According to r2SCAN+rVV10, the HBr/wz-ZnO(101̄0) adsorption system (1.5 molecules nm⁻², initially bare surface) (surface unit cell of 1.34 nm²) (remark: from a provisional projection) has a mean ICOHP of the intact O–Zn back bonds before modification, for surface O bonded to 1 H of the added atoms of -2.56 eV and an average O-Zn back-bond ICOHP after surface modification (unbroken bonds, surface O with 1 added H) of -1.61 eV.